When 6H-SiC (#186) is calculated with PET-OMat-S (machine-learned potential), the total-energy difference E − E_R3m is 0.58 meV atom⁻¹.